Simulation summary

Si (Fd-3m, cubic), chromium interstitial at the 30° Shockley partial, Burgers vector 1/6⟨112⟩, line along ⟨110⟩, glide plane (111), core structure: glide set, with its core atoms paired along the line, one defect per 15.4 Å of line by HSE06 on r2SCAN geometries (remark: the same calculation in r2SCAN missed its lab check) => defect–dislocation binding energy at E_F = E_V + 0.16 eV, positive for attraction 0.57 eV, defect–dislocation binding energy at E_F = E_V + 1.11 eV, positive for attraction 0.57 eV